## Al2AsGaP2 [#156], under biaxial strain of -1.5% in the (10-10) plane
GFN1-xTB (tight binding) results
strain-induced change in total energy: 4.066 meV atom⁻¹
average in-plane stress (tensile positive): -2.042 GPa